DFT results

HSE06 run on Ba8Bi4H2O [I4/mmm] finished: energy of formation = -1.3 eV/atom
r²SCAN run on TaNb12In3 [Pmmm], (102) surface plane finished: surface energy = 2.2 J/m2
r2SCAN+U run on LiNiAsO4 [Imma] finished: volume = 10 Å³/atom
r2SCAN+rVV10 run on Hg3ZrTe2Cl6 [P21/c] finished: net moment = 0.0 μB/atom